Compound & Space group & System & Method & Result \\
\hline
Sc$_{3}$TaO$_{7}$ (scandium tantalum oxide) & C222$_{1}$ & - & PBE & longest distance from Ta to its first shell of neighbours 2.045 Å \\
AlTaO$_{4}$ (aluminum tantalum oxide) & Pbcn & +2% uniaxial strain along [010] & PBEsol & longest distance from Ta to its first shell of neighbours 2.093 Å; mean transverse strain -0.574 % \\
ZrTa2TiSi4 & Pmmm & at 6 GPa & PBEsol & longest distance from Ta to its first shell of neighbours 2.983 Å; change in volume -3.546 % \\
Ta$_{3}$NbO$_{10}$ (tantalum niobium oxide) & Pm & +1% biaxial strain in the (001) plane & PBEsol & longest distance from Ta to its first shell of neighbours 2.185 Å; strain normal to the (001) plane -0.852 % \\
TaW & Amm2 & - & PBE & longest distance from Ta to its first shell of neighbours 3.320 Å \\
TaSiCSn & Pmm2 & at 5 GPa & PBE & longest distance from Ta to its first shell of neighbours 3.029 Å; change in volume -3.885 % \\
Ta$_{2}$O$_{5}$ (tantalum oxide) & Cmmm & -1.2% biaxial strain in the (001) plane & PBEsol & longest distance from Ta to its first shell of neighbours 2.169 Å; strain normal to the (001) plane 0.132 % \\
NiTa$_{2}$O$_{6}$ (nickel tantalum oxide) & P-1 & - & PBEsol & longest distance from Ta to its first shell of neighbours 2.295 Å \\
Ta$_{2}$NbN$_{3}$ (tantalum niobium nitride) & Cm & -0.8% biaxial strain in the (001) plane & PBE & longest distance from Ta to its first shell of neighbours 2.244 Å; strain normal to the (001) plane 0.472 % \\
Ti2TaAl3 & Pmmm & +3% biaxial strain in the (100) plane & PBEsol & longest distance from Ta to its first shell of neighbours 2.888 Å; strain normal to the (100) plane -1.445 % \\
Y$_{2}$TaNbO$_{8}$ (yttrium tantalum niobium oxide) & C2 & -1.5% uniaxial strain along [010] & r2SCAN & longest distance from Ta to its first shell of neighbours 1.939 Å; mean transverse strain 0.303 % \\
HfTa3C4 & C2/m & +2% biaxial strain in the (100) plane & r2SCAN & longest distance from Ta to its first shell of neighbours 2.283 Å; strain normal to the (100) plane -1.250 % \\
TaNbMo$_{2}$S$_{8}$ (tantalum niobium molybdenum sulfide) & Imm2 & - & PBE+D3(BJ) & longest distance from Ta to its first shell of neighbours 2.450 Å \\
GeTaCSn & Pmm2 & at 5 GPa & PBE & longest distance from Ta to its first shell of neighbours 2.061 Å; change in volume -4.947 % \\
TaNb$_{5}$N$_{6}$ (tantalum niobium nitride) & Cm & +1.5% biaxial strain in the (001) plane & PBE & longest distance from Ta to its first shell of neighbours 2.236 Å; strain normal to the (001) plane -0.942 % \\
LaScTa2O8 & Cm & +0.75% uniaxial strain along [001] & PBEsol & longest distance from Ta to its first shell of neighbours 2.153 Å; mean transverse strain -0.150 % \\
TaTiWMo intermetallic & Pmmn & +3% uniaxial strain along [100] & r2SCAN & longest distance from Ta to its first shell of neighbours 2.816 Å; mean transverse strain -0.984 % \\
TaNb5P6 & Imm2 & +2.4% biaxial strain in the (010) plane & PBE & longest distance from Ta to its first shell of neighbours 2.566 Å; strain normal to the (010) plane -1.884 % \\
TiTaC$_{2}$ (titanium tantalum carbide) & Pmmn & +2.4% uniaxial strain along [100] & r2SCAN & longest distance from Ta to its first shell of neighbours 2.246 Å; mean transverse strain -0.468 % \\
Ti$_{3}$TaSi$_{4}$ (titanium tantalum silicide) & Pmmm & - & PBEsol & longest distance from Ta to its first shell of neighbours 2.871 Å \\
Ta$_{3}$VO$_{8}$ (tantalum vanadium oxide) & P2/m & -1% biaxial strain in the (001) plane & PBE & longest distance from Ta to its first shell of neighbours 2.132 Å; strain normal to the (001) plane 1.197 % \\
HfTaNbN3 & P21/m & -2.4% uniaxial strain along [100] & PBEsol & longest distance from Ta to its first shell of neighbours 2.221 Å; mean transverse strain 0.732 % \\
MgSnTa$_{2}$O$_{8}$ (magnesium tin tantalum oxide) & Amm2 & +1% biaxial strain in the (010) plane & PBE & longest distance from Ta to its first shell of neighbours 2.157 Å; strain normal to the (010) plane -0.728 % \\
Ta$_{3}$As$_{5}$ (tantalum arsenide) & Pmmm & at 12 GPa & r2SCAN & longest distance from Ta to its first shell of neighbours 2.785 Å; change in volume -6.687 % \\